Relaxed structures from a DFT study of the gas-phase protolysis PtF6 + (CH3)2NNH2 → Pt(CH3N(CH3)NH)F5 + HF

They can include metastable forms and fragments. Learned potentials proposed many of the starting structures.

A free molecule (2 C, 5 F, 7 H, 2 N and 1 Pt atoms, singlet), relaxed in ωB97X-D3(BJ):
17
pbc="F F F"
Pt -1.561 -1.282 0.093
C 2.103 0.674 -0.561
H 1.963 1.4 -1.375
H 2.521 -0.262 -0.951
H 2.753 1.103 0.213
N 0.784 0.419 0.03
C 0.041 1.558 0.595
H -0.843 1.174 1.129
H -0.272 2.183 -0.253
H 0.735 2.1 1.251
N 0.285 -0.709 0.01
H 0.851 -1.441 -0.448
F -1.21 -2.701 1.329
F -0.855 -2.403 -1.328
F -3.322 -1.868 -0.132
F -1.835 0.197 -1.143
F -2.139 -0.14 1.541

The products' complex (2 C, 6 F, 8 H, 2 N and 1 Pt atoms, triplet), relaxed in ωB97X-D3(BJ):
19
pbc="F F F"
Pt 1.35 -0.629 -1.337
F 2.101 -0.741 0.372
F 2.1 1.054 -1.593
F -1.88 -2.251 -0.597
F 0.548 -0.594 -3.015
F 2.916 -1.428 -2.078
F 0.6 -2.362 -1.067
C -1.697 0.505 1.351
H -2.18 -0.434 1.05
H -2.363 1.36 1.143
H -1.477 0.474 2.427
N -0.442 0.654 0.63
C 0.549 1.594 1.134
H 0.996 1.193 2.054
H 1.327 1.75 0.381
H 0.048 2.551 1.35
N -0.35 0.187 -0.596
H -1.167 -0.381 -0.824
H -0.978 -2.503 -0.787

The reactants' complex (2 C, 6 F, 8 H, 2 N and 1 Pt atoms, triplet), relaxed in ωB97X-D3(BJ):
19
pbc="F F F"
Pt -2.326 -0.272 0.726
F -0.859 0.911 0.913
F -3.348 1.113 0.041
F -2.903 0.155 2.476
F -3.713 -1.484 0.554
F -1.707 -0.713 -1.086
F -1.202 -1.629 1.415
C 1.013 0.895 -1.539
H 1.883 1.492 -1.839
H 0.225 1.54 -1.118
H 0.612 0.351 -2.403
N 1.43 -0.062 -0.526
C 2.218 0.366 0.617
H 2.994 1.063 0.275
H 1.554 0.862 1.343
H 2.691 -0.511 1.079
N 0.79 -1.212 -0.46
H -0.138 -1.216 -0.924
H 0.786 -1.65 0.455
